Simulation summary

Formula & Symmetry & Functional & Result \\
\hline
bismuth iron gallium oxide Bi2FeGaO6 & Cm, #8 & r²SCAN & mean Fe spin moment together with the spin it induces in its surroundings 4.86 Bohr magnetons \\
niobium chromium germanide NbCrGe & Pnma, #62 & r²SCAN & mean Cr spin moment together with the spin it induces in its surroundings 2.51 Bohr magnetons \\
calcium titanium tungsten oxide Ca2TiWO6 & P2_1/c, #14 & r²SCAN+U & mean W spin moment together with the spin it induces in its surroundings 2 Bohr magnetons \\
InV(BF4)F2 & P1 & r²SCAN+U+rVV10 & mean V spin moment together with the spin it induces in its surroundings 3 Bohr magnetons \\